compound; space group; theory; remark; result
lithium deposited on Ga2AsP(110); -; r2SCAN with HSE06 band edges; "this method failed a lab check: a barrier's change between two contacts on one III–V crystal; this method failed a lab check: a barrier's change between two nitrides or other such compounds on Si or Ge"; "electron barrier 0.258 eV; hole barrier 1.55 eV"
glaserite-type K3Na(SeO4)2; -; DFT-HSE06; -; "calculated least direct gap 6.02 eV; calculated band gap with spin-orbit coupling 6.02 eV"
titanium(0001) [P63/mmc]/carbon(0001) [P63/mmc] interface; -; r2SCAN+rVV10; -; "work of separation 2.11 J/m²; shortest distance across 2.19 Å; contact potential 0.332 eV"
Dion–Jacobson RbLaNb2O7; P4/mmm, tetragonal; an optimally tuned hybrid (PBE-based, with a spin-orbit correction); -; calculated excess of the least direct gap over the band gap, by the optimally tuned hybrid 0.20 eV
Fm-3m TiC(100) on F-43m AgI(110), fit 2; -; r2SCAN+rVV10; -; "shortest distance across 2.19 Å; interface dipole -0.906 eV"
tellurium(10-10) [P3121]/cuprous chromite (1-102) [R-3m] interface; -; r2SCAN+rVV10; -; "work of separation 0.572 J/m²; shortest distance across 2.97 Å; interface dipole -0.236 eV"
xenon(110) [Fm-3m]/SrBi2O4(100) [C2/m] interface; -; r2SCAN+rVV10 with HSE06 band edges; -; "valence offset (film less substrate) -2.60 eV; conduction offset (film less substrate) 0.832 eV"
vanadium(110) [Im-3m]/calcium fluoride (111) [Fm-3m] interface; -; r2SCAN+rVV10; this method failed a lab check: work of separation; work of separation 0.680 J/m²